Computed values

freestanding (100)-oriented monoclinic HfO$_2$ (P21/c) thin film with a thickness of 6 cation layers, uncapped, biaxial strain: +3%; r²SCAN+rVV10 (remark: not checked against measurements); bond length averaged over cation layer 1 as counted from each of the two surfaces: 2.075 angstrom; bond length averaged over cation layer 2 as counted from each of the two surfaces: 2.138 angstrom; bond length averaged over cation layer 3 as counted from each of the two surfaces: 2.143 angstrom
substrate-free ZrO$_2$ film with a thickness of 4 cation layers, cut parallel to the (011) plane of the polar Pca21 crystal, c as the polar axis, 1 O²⁻ taken from the negative surface and placed on the positive one per 1×2 cell of area 76 Å², polarity that of the as-cut slab; r²SCAN+rVV10 (remark: not checked against measurements; the film left that phase as it relaxed, and what it became depends on the search); ⟨d$_{bond}$⟩ in cation layer 1 from the P+ face: 2.096 angstrom; ⟨d$_{bond}$⟩ in cation layer 2 from the P+ face: 2.129 angstrom; ⟨d$_{bond}$⟩ in cation layer 3 from the P+ face: 2.123 angstrom; ⟨d$_{bond}$⟩ in cation layer 4 from the P+ face: 2.070 angstrom